First-principles data

Mg4La5Al (110) surface (P4/mmm), thickness t = 5.5 Å by HSE12s => theoretical band gap 0.00 eV
CaY2Pd (P4/mmm), neutral Ca vacancy, 32-atom cell by optB88-vdW => mean density of states in a window of roughly ±0.4 eV centred on E_F 1.121 states/eV per atom
δ-AuSn (P63/mmc), Au-site Cr (Cr(Au)), substitution level 1/16 by HSE06 => spin polarization near E_F -5.06 %, largest atomic spin magnetic moment 4.001 μB
Y2Ni3IrGe4 (P-4m2), neutral Ge-on-Ni antisite (4-fold site), 30-atom cell by HSE06 => mean density of states in a window of roughly ±0.4 eV centred on E_F 0.323 states/eV per atom
CuSnBiTe3 (P21/m), (010) surface, 8.5 Å film by PBEsol => surface formation energy 0.29 J m⁻²
Zn2Ge2PAs3 (C2) by HSE06 => theoretical widest band gap in the vicinity of the Fermi level 1.391 eV, theoretical occupied-unoccupied gap 1.391 eV
TiV6Mo5 (010) surface (Cmmm), thickness t = 12.9 Å by vdW-DF3-opt2 (remark: doubtful: it includes the strain energy of another functional's geometry) => surface formation energy 2.89 J m⁻²
Nb4CoRh3 (Fmm2) by PBEsol => heat of formation -0.30 eV per atom
LaMnSbO6 (P312) by HSE06 => electron effective mass 1.83 m₀
VTaGe (P-62m) by r²SCAN => cell volume per atom 15.4 Å³ per atom
InGaAl3P5 (100) surface (Imm2), thickness t = 5.9 Å by r²SCAN => VBM depth below vacuum 5.66 eV
Sr2TiRuO6 (Fm-3m) by HSE03 => theoretical band gap 0.00 eV
HgZn2S2Te (P3m1), S-site Cl (Cl(S)) (next to 1 Hg and 3 Zn), substitution level 1/8 by LDA => theoretical occupied-unoccupied gap 0.000 eV
TaIr (I41/amd), Ta-site Ti (Ti(Ta)), substitution level 1/18 by mBEEF (remark: doubtful: it includes the strain energy of another functional's geometry) => substitutional energy -0.66 eV
YScCS (11-20) surface (P63mc), thickness t = 8.9 Å by PBEsol => surface formation energy 1.66 J m⁻²
SnGe3SeTe3 (Cm), neutral Ge-on-Sn antisite, 48-atom cell, from the pure elements by PET-MAD-S 1.6 (machine-learned potential) => formation enthalpy 0.42 eV
TiRhGe (P63/mmc) by r2SCAN+D3(BJ) => heat of formation -0.81 eV per atom
Ag2CuPSe4 (I-4), P-site As (As(P)), substitution level 1/5 by MGGAC => theoretical widest band gap in the vicinity of the Fermi level 0.857 eV, theoretical occupied-unoccupied gap 0.857 eV
Ti6CSb (R-3), Sb-site Sn (Sn(Sb)), substitution level 1/4 by HSE06 => mean density of states in a window of roughly ±0.4 eV centred on E_F 0.420 states/eV per atom
Ba6Pt2Au (P-31m) by WC (remark: doubtful: it includes the strain energy of another functional's geometry) => heat of formation -0.48 eV per atom
PtNi2CuAl2 (P4mm) by PBEsol => frequency of the lowest Γ-point optical mode (negative values denote imaginary frequencies) 113.6 cm-1
Cr3Si-type Mo3Pt by LDA => mean density of states in a window of roughly ±0.4 eV centred on E_F 0.938 states/eV per atom
Ir2B3 (10-10) surface (P63/mmc), thickness t = 8.0 Å by HSE06 => theoretical band gap 0.00 eV
BaMg6Zn4 (P-6m2) by HISS => mean density of states in a window of roughly ±0.4 eV centred on E_F 0.339 states/eV per atom
HfSnS4 (Pmc21), 2D slab, 1 ML by rVV10 (remark: doubtful: the gap is so narrow that the bands may be inverted) => hole effective mass (harmonic mean over directions) 0.322 m₀
Ti6N2O (P-31m), neutral interstitial Ti (Ti(i)), 27-atom supercell, elemental reference states by optB86b-vdW (remark: doubtful: it includes the strain energy of another functional's geometry) => formation enthalpy 4.79 eV
B4PAs2Sb (Cm), neutral B vacancy (V(B)) (next to 1 As, 2 P and 1 Sb), 48-atom supercell, elemental reference states by PBEsol => formation enthalpy 2.09 eV
MgRh2Si (P4/mmm), neutral Mg vacancy (V(Mg)), 32-atom supercell, elemental reference states by OFR2 (remark: doubtful: it includes the strain energy of another functional's geometry) => formation enthalpy 1.98 eV
Pb2HfZrO6 (R-3) by PBEsol => cell volume per atom 13.8 Å³ per atom
KYO2 (11-20) surface (P63/mmc), thickness t = 8.6 Å by r2SCAN+D3(BJ) => surface formation energy 1.38 J m⁻²
Cs2GeCl4Br2 (101) surface (I4/mmm), thickness t = 11.9 Å by SCAN+rVV10 => electron affinity χ 4.27 eV
Ru3NiAl4 (I4/mmm), Ni-site Pt (Pt(Ni)), substitution level 1/4 by r²SCAN => substitutional energy -1.11 eV